Computed values

DFT-r2SCAN run on Y9C (space group P63/mcm) finished: magnetic moment per atom = 0.00 μB/atom
DFT-r2SCAN run on MnCoAl (space group Cmcm) finished: calculated bandgap energy = 0.00 eV